Calculated properties

DFT-r2SCAN gives NiPb2F6 in No. 164 (fixed Ba2NiF6 cell) a computed band gap of 3.08 eV.
DD-RSH-CAM gives ZnSe in No. 136 a computed band gap of 2.94 eV. As measured, ZnSe (phase not stated) has a band gap of 2.82 eV (direct (Γ), extrapolated to 0 K).
DFT-HSE06 gives Zn6TiSc5 in No. 71 a computed band gap of 0.00 eV.
DFT-r2SCAN gives Ba3As2Sb in No. 189 a computed band gap of 0.44 eV.